DFT results

With PET-OMAD-S (machine-learned potential), we obtain for Na2TiO3 (C2/c, No. 15) (+1% uniaxial strain along [001]) an energy relative to the unstrained cell of 0.546 meV/atom and a uniaxial stress, positive in tension of 1.610 GPa.
With PET-MAD-S 1.6 (machine-learned potential), we obtain for KLaTi2O6 (Amm2, No. 38) (+2% biaxial strain in the (001) plane) an energy relative to the unstrained cell of 10.30 meV/atom and a mean in-plane stress, positive in tension of 6.607 GPa.
With PBEsol, we obtain for ordered Sn0.5Si0.5O2 (Cmmm, No. 65) (+1% biaxial strain in the (001) plane) an energy relative to the unstrained cell of 2.259 meV/atom and a mean in-plane stress, positive in tension of 3.965 GPa.
With LDA, we obtain for AlBNP (P-6m2) (-1.5% uniaxial strain along [11-20]) an energy relative to the unstrained cell of 3.924 meV/atom and a uniaxial stress, positive in tension of -5.946 GPa.
With LDA, we obtain for ordered Sn0.1Si0.4Ge0.5 (Cm, No. 8) (+4.5% uniaxial strain along [001], other dimensions held) an energy relative to the unstrained cell of 21.86 meV/atom and a uniaxial stress, positive in tension of 6.893 GPa.
With LDA, we obtain for Na3AgO (Pm-3m, No. 221) (-0.8% biaxial strain in the (001) plane) an energy relative to the unstrained cell of 0.699 meV/atom and a mean in-plane stress, positive in tension of -0.689 GPa.
With PBEsol, we obtain for MgZnSnO4 (Imma, No. 74) (+2% biaxial strain in the (001) plane) an energy relative to the unstrained cell of 4.689 meV/atom and a mean in-plane stress, positive in tension of 3.253 GPa.
Calculations on anatase HfO2 (+0.5% biaxial strain in the (001) plane) with PBEsol yield an energy relative to the unstrained cell of 0.591 meV/atom and a mean in-plane stress, positive in tension of 1.496 GPa.
With PBE, we obtain for ordered GaAl0.5In0.5O3 (R3, No. 146) (-3% biaxial strain in the (0001) plane, other dimensions held) an energy relative to the unstrained cell of 32.15 meV/atom and a mean in-plane stress, positive in tension of -17.10 GPa.
With Tersoff (force field), we obtain for ordered Si0.5Ge0.5 (Pmma, No. 51) (-3% biaxial strain in the (100) plane, other dimensions held) an energy relative to the unstrained cell of 27.14 meV/atom and a mean in-plane stress, positive in tension of -7.265 GPa.
With PBE, we obtain for MgCdZnO3 (Imm2, No. 44) (-3% uniaxial strain along [100]) an energy relative to the unstrained cell of 4.050 meV/atom and a uniaxial stress, positive in tension of -3.133 GPa.
With PBE+rVV10L, we obtain for ordered SnSe0.5Te0.5 (Amm2, No. 38) (-3% biaxial strain in the (001) plane) an energy relative to the unstrained cell of 21.17 meV/atom and a mean in-plane stress, positive in tension of -3.967 GPa.
With PET-MAD-S 1.6 (machine-learned potential), we obtain for ordered Ba0.5Sr0.5TiO3 (P4/mmm, No. 123) (+1.6% uniaxial strain along [001]) an energy relative to the unstrained cell of 2.431 meV/atom and a uniaxial stress, positive in tension of 3.954 GPa.
Calculations on zinc-blende InP (+1% uniaxial strain along [111]) with GFN1-xTB (tight binding) yield an energy relative to the unstrained cell of 0.710 meV/atom and a uniaxial stress, positive in tension of 0.869 GPa.
Calculations on Ru2SnSeS2 (Pc, No. 7) (+2% biaxial strain in the (010) plane) with PBE yield an energy relative to the unstrained cell of 9.652 meV/atom and a mean in-plane stress, positive in tension of 4.196 GPa.
Calculations on ordered Sn0.2Si0.3Ge0.5 (R3m, No. 160) (-1.5% uniaxial strain along [0001]) with PBE yield an energy relative to the unstrained cell of 2.175 meV/atom and a uniaxial stress, positive in tension of -1.784 GPa.